crystal & case & functional & remark & ionization potential (IP) [eV] \\
\hline
GaInSeTe & 2D form, bilayer, parallel stacking, Se above a hollow site & PBE+D4 & doubtful & 4.77 \\
InSe & 2D form, bilayer, 0° twist, Se atop In & PBE+D3 & - & 5.64 \\
ordered In$_{0.5}$Ga$_{0.5}$S & 2D form & rVV10 & doubtful & 6.62 \\
OTl$_2$ & 2D form, bilayer, 0° twist, Tl atop O & PBEsol+D3(BJ) & - & 4.95 \\
MoTe$_2$ & 2D form, bilayer, parallel stacking, Te over Te & HSE06@PBE & - & 4.95 \\
InGaSe2 & sheet, two layers, parallel, Se over In & PBE+D3(BJ) & doubtful & 5.74 \\
Bi$_2$Se$_2$Te & 2D form, bilayer, 0° twist, Se atop Te & PBE0@PBE & - & 6.06 \\
Se$_2$Sn & 2D form, untwisted bilayer, Se over a subsurface Se site of the other layer & PBE+D3(BJ) & - & 5.93 \\
ordered GaTe$_{0.5}$Se$_{0.5}$ & 2D form, bilayer, parallel stacking, Se above a hollow site & HSE06@PBE & doubtful & 5.16 \\
AsSbSe$_2$Te & 2D form & PBEsol+D3(BJ) & doubtful & 5.49 \\
STeW & 2D form, double layer, interlayer rotation 180°, S at the W top site & PBE+D3(BJ) & doubtful & 3.13 \\
ClCrP & 2D form & r2SCAN+rVV10 & doubtful & 6.81 \\
InS & sheet & HSE03 & - & 6.83 \\
S$_2$Zr & 2D form, untwisted bilayer, S over a subsurface S site of the other layer & PBE+D3(BJ) & - & 6.37 \\
GeSb$_2$Se$_4$ & 2D form & rSCAN & doubtful & 5.86 \\
SSeW & 2D form, double layer, interlayer rotation 180°, S at the Se top site & vdW-DF-cx & doubtful & 4.64 \\
S$_2$W & 2D form, bilayer, parallel stacking, S over S & PBE+D3(BJ) & - & 5.49 \\
Bi$_2$S$_3$ & 2D form, bilayer, parallel stacking, S over S & PBE+D3(BJ) & - & 6.27 \\
CdI$_2$ & 2D form & GGA-PBE & - & 6.27 \\
BiSbSe3 & sheet, two layers, parallel, Se over a deeper Se & HSE06 & doubtful & 5.70 \\
WTe2 & sheet & HSE06 & doubtful: the step to a band edge, which was taken from another method's bands, may not hold here & 5.03 \\
CdCl$_2$ & 2D form & LDA & - & 8.02 \\
HfSSe & 2D form, bilayer, 0° twist, S atop Se & PBE+D3(BJ) & doubtful & 5.72 \\
PbI2 & sheet & PBE+D3(BJ) & - & 6.33 \\
BiSbSe$_2$Te & 2D form, bilayer, 0° twist, Se atop Te & r2SCAN+rVV10 & - & 5.64 \\
CdF$_2$ & 2D form, bilayer, parallel stacking, F over F & HSE06 & - & 10.37 \\
Sb$_2$Se$_2$Te & 2D form, bilayer, 0° twist, Se atop Te & HSE06 & doubtful & 4.61 \\
BiSbSeTe$_2$ & 2D form, bilayer, 0° twist, Te atop Se & PBE+D3(BJ) & doubtful & 4.83 \\
MoSSe & 2D form, bilayer, 0° twist, S atop Mo & vdW-DF-C09 & doubtful & 4.70 \\
In2S3 & sheet, two layers, turned 180°, S over S & PBE+D3 & - & 6.82 \\
PtSSe & 2D form & LDA & doubtful & 6.53 \\
BN & 2D form, bilayer, parallel stacking, N over N & PBE+D2 & - & 5.62 \\